DFT results

Crystal  Symmetry  System  Method  Remark  Result  measured
tetragonal Si2GeC  P-4m2  -  LDA  doubtful: the cell and its end members may not have kept one structure  formation energy referenced to the F-43m phases of SiGe and SiC 413.0 meV per atom  -
trigonal ZnMgO2  P3m1  (11-20) facet, 8.2 Å film  GGA-PBEsol  -  valence band maximum below the vacuum level 5.8 eV  -
tetragonal Sc2YN3  I4/mmm  (110) facet, 6.9 Å film  RPBE  -  valence band maximum below the vacuum level 2.7 eV  -
diamond-cubic Ge  Fd-3m  -  r²SCAN  -  speed of sound (longitudinal, polycrystalline) 5.281 km/s; transverse sound velocity vt of the polycrystalline aggregate 3.236 km/s; elastic Debye temperature θD 374.4 K  longitudinal speed of sound = 5400 m/s, or 5.4 km/s, transverse speed of sound = 3.18 km/s (298 K, quasi-isotropic), Debye temperature = 366 K
orthorhombic titanium monosilicide  Cmmm  (010) facet, 8.4 Å film  GGA-PBEsol  -  density of electronic states g(E) within roughly 0.2 eV on either side of the Fermi level 0.903 states/eV per atom  -
orthorhombic Pt2GeSi  Pmn21  (100) facet, 5.4 Å film  PET-OMat-S (machine-learned potential)  -  surface energy per unit area 1.2 J/m^2  -
orthorhombic TiZrSi2  Pmc21  (010) facet, 15.3 Å film  SevenNet-0 (machine-learned potential)  -  surface energy per unit area 2.0 J/m^2  -
trigonal MoTiS2Se2  P3m1  neutral V_S center (next to 3 Ti), 24-atom cell, from the pure elements  r2SCAN+D3(BJ)  -  defect formation energy 2.1 eV  -
trigonal AlScN2  P3m1  (11-20) facet, 6.7 Å film  GGA-PBEsol  -  valence band maximum below the vacuum level 4.5 eV  -
cubic PtAg3  Pm-3m  -  SevenNet-l3i5 (machine-learned potential)  -  bulk modulus B 124 GPa  -
trigonal Mo4SSeTe6  P3m1  neutral V_Te center (site 3 of 6), 36-atom cell  rev-vdW-DF2  -  theoretical gap between the highest occupied and lowest unoccupied levels 0.000 eV  -
orthorhombic zirconium(IV) sulfide  Pca21  (100) facet, 9.6 Å film  GGA-PBEsol  -  theoretical energy gap 1.1 eV  ZrS2 (P-3m1): band gap = 1.68 eV (n-type)
Cd2HgZnS2Se2  Aem2  -  PBE0  -  theoretical energy gap 2.1 eV  -
Ga2SeS  -  neutral S_Se center in a sheet, 32-atom cell, from the pure elements  PBE+D3  doubtful: it includes the strain energy of another functional's geometry  defect formation energy -0.2 eV  -
cubic PbGe  F-43m  -  GGA-PBE  -  atomic volume 33 Å³/atom  -
HfOTe  P3m1  N substituting for O, 16.7% N  r²SCAN  -  cell parameter a 3.526 Å; length of lattice vector c 5.850 Å; ⟨dNN⟩ (dopant site, 3-fold coordination) 2.088 Å; ΔV/V (per-atom volumes) 1.676 %  -
orthorhombic NbTa2Si6  C222  (001) facet, 6.6 Å film  r²SCAN  -  average nearest-neighbor distance 2.600 Å; film thickness t from the outermost nuclear positions 4.547 Å; closest atom–atom distance 2.548 Å  -
CdZnS2  R3m  (11-20) surface, 6.0 Å film  GGA-PBE  -  surface energy per unit area 0.4 J/m^2  -
tetragonal lithium hexafluoroplatinate(IV)  P42/mnm  (001) facet, 9.2 Å film  LDA  -  surface energy per unit area 0.6 J/m^2  -
B1 titanium monocarbide  -  Ta_Ti center, 1 in 16  GGA-PBEsol  -  density of electronic states g(E) within roughly 0.4 eV on either side of the Fermi level 0.172 states/eV per atom  -
orthorhombic Sn4Cu  Ccce  -  GGA-PBEsol  -  enthalpy of formation 0.0 eV atom⁻¹  -
rhombohedral NbAg3Te3S  R3m  -  GGA-PBEsol  -  static εr 8  -
rhombohedral Al2CTe  R3m  (11-20) facet, 3.6 Å film  WC  -  theoretical minimum direct energy gap 1.571 eV  -
triclinic Al3InZn2O8  P1  neutral V_Al center (site 1 of 3), 28-atom cell  r²SCAN  -  total spin magnetic moment of the cell 3 μB; largest local magnetic moment (spin contribution) 0.550 μB  -
rhombohedral antimony sulfide  R-3m  2D sheet, 2 layers  optB88-vdW  -  valence band maximum below the vacuum level 6.2 eV  -
SrB6  Pm-3m  -  GGA-PBE  -  atomic volume 11 Å³/atom  -
monoclinic TiHfS4  P2/m  2D sheet, 3 layers  PBE+D3(BJ)  -  vertical distance between the top and bottom atoms 14.24 Å; mean interlayer spacing ⟨d⟩ 5.657 Å  -
anti-Ruddlesden-Popper Sr4Sb2O  I4/mmm  -  GGA-PBEsol  doubtful  average high-frequency dielectric constant 9.723; mean long-wavelength refractive index 3.118  -
monoclinic Ag3Au  C2/m  (001) facet, 4.9 Å film  GGA-PBE  -  work function Φ 4.8 eV  -
MgTaNbO6  P-421m  neutral Nb-on-Ta antisite, 36-atom cell  HSE06@PBE  -  theoretical maximum gap around the Fermi energy 4.321 eV; theoretical gap between the highest occupied and lowest unoccupied levels 4.321 eV  -
YScInGaN4  P2/m  -  GW (G₀W₀@PBE)  -  theoretical energy gap 2.6 eV  -
BaN2  C2/c  C substituting for N, 1 in 16  LDA  doubtful: it includes the strain energy of another functional's geometry  substitution energy E_sub 1.3 eV  -